First-principles data

| compound | system | functional | remark | N–H bond length [angstrom] | N-Ga bond length (min) [angstrom] | longest N–Ga bond length [angstrom] |
|---|---|---|---|---|---|---|
| clean GaN(10-10) | surface N atom (bonded to H and 3 Ga; level with the adsorbate-free surface's top heavy atom) beside reacted hexafluoroacetylacetone (enol) (split into C5HF6O2 (on Ga and N) and H (on N)), coverage = 1.01/nm2 | r2SCAN+rVV10 | other products may be lower | 1.02 | 1.91 | 1.96 |